Computed values

The neutral arsenic vacancy in arsenopyrite (FeAsS) was studied in DFT-r2SCAN, where its change in total supercell magnetisation on introducing a vacancy equals 1 μ_B.